First-principles data

Calculations on fcc Ir Σ5 (001) twist grain boundary containing H (1 solute atom per 0.74 nm²) with RPBE (remark: the same calculation in r2SCAN missed its lab check) yield a solute trapping energy at the most stable trap site relative to an interstitial site in bulk Ir, negative if trapped of -0.63 eV.